Calculated properties

SrZnF₅ (C2/c), La substituting for Sr (La_Sr), 1 in every 4 substituted
functional: OFR2
remark: doubtful: it includes the strain energy of another functional's geometry
ΔE_sub: -5.02 eV

RuRh3 (P63/mmc), (0001) surface, 4.3 Å film
functional: PBEsol+DMFT
computed bandgap: 0.00 eV

Hf3Ni2Si4 (C2/m), Al substituting for Si (3-fold site), 1 in 12
functional: HSE06
ΔE_sub: 0.55 eV

(11-20)-oriented Rb₃OI surface (P6₃/mmc), 15.4-Å-thick slab
functional: MS-PBEl
remark: doubtful: it includes the strain energy of another functional's geometry
E_surf: 0.09 J/m²

WReTe₄ (P-1)
functional: PET-OMat-S (machine-learned potential)
remark: doubtful: it includes the strain energy of another functional's geometry
enthalpy of formation: -0.07 eV/atom

Ni2AgSi (P4/mmm), (110) surface, 7.7 Å film
functional: r2SCAN
E_surf: 1.41 J/m²

Cu₂Si (P-62m), neutral H interstitial (Hᵢ), 27-atom supercell
functional: HSE12s
N(E) within ~0.4 eV of E_F: 0.200 states/eV per atom

FePt₄Pd, slab model of the (101) surface, ~11 Å thick, outermost Pt replaced by Au
functional: r2SCAN
E_vac − E_F: 5.11 eV

Mg3RhGa2 (Immm), (010) surface, 8.8 Å film
functional: HISS
remark: doubtful: it includes the strain energy of another functional's geometry
E_surf: 1.01 J/m²

A15 Fe (Pm-3n), (001) surface, 11.6 Å film
functional: r2SCAN
net spin moment: 2.75 μB/atom

NbWS₃Te (Pm), neutral Te-on-W antisite (Te_W), 36-atom supercell, referenced to the pure elements
functional: rev-vdW-DF2
remark: doubtful: it includes the strain energy of another functional's geometry
defect formation enthalpy ΔH_f: 3.97 eV

Hf₂TaAu (P4/mmm), neutral Ta-on-Hf antisite (Ta_Hf), 32-atom supercell
functional: PBEsol
remark: doubtful: it relaxed to a cell whose proportions differ from the given one's by over 8%
N(E) within ~0.4 eV of E_F: 0.934 states/eV per atom

perovskite RbCaH₃, Ag substituting for Ca (Ag_Ca), 1 in every 8 substituted
functional: BLYP
ΔE_sub: 4.19 eV

(010)-oriented Pb₃SSeTe surface (P2₁/m), 8.7-Å-thick slab
functional: PBEsol
ionisation energy: 4.83 eV

(010)-oriented CoPdAu₂Sn₄ surface (C2/m), 10.3-Å-thick slab
functional: WC
remark: doubtful: it includes the strain energy of another functional's geometry
E_surf: 1.16 J/m²

B2 TiRu (Pm-3m)
functional: vdW-DF-cx
N(E) within ~0.4 eV of E_F: 0.299 states/eV per atom

TiTaNb₂Co₈ (P3m1), Pt substituting for Co (Pt_Co) (site 4 of 4), 1 in every 24 substituted
functional: r2SCAN
remark: doubtful
ΔE_sub: -0.72 eV

ScGaO₃ (C2/c)
functional: PBEsol
computed bandgap: 3.46 eV

Ti₂V₂GeSi (P4mm), Nb substituting for vanadium (Nb_V), 1 in every 8 substituted
functional: PBEsol
N(E) within ~0.4 eV of E_F: 0.585 states/eV per atom

CaPdIn4 (P21/m), neutral In vacancy (next to 6 In), 24-atom cell, from the pure elements
functional: LDA
remark: doubtful: it includes the strain energy of another functional's geometry
defect formation enthalpy ΔH_f: 1.29 eV

(100)-oriented CdHg₄S₂Se₃ surface (Imm2), 4.3-Å-thick slab
functional: PBEsol
ionisation energy: 5.44 eV

phenacite-type Zn₂GeO₄, Ga substituting for Ge (Ga_Ge), 1 in every 6 substituted
functional: SevenNet-l3i5 (machine-learned potential)
ΔE_sub: 1.35 eV

CaTlTeI, S substituting for I (S_I) in a sheet, 1 in every 9 substituted
functional: HISS
computed widest band gap in the vicinity of the Fermi level: 2.304 eV
computed energy of the lowest unoccupied state relative to the highest occupied state: 0.822 eV
net magnetic moment of the simulation cell (spin only): 1 Bohr magnetons
highest spin moment of any atom: 0.632 Bohr magnetons

RuPtZnAl (F-43m)
functional: LDA
N(E) within ~0.2 eV of E_F: 0.300 states/eV per atom
average v_F: 7.654 10⁵ m/s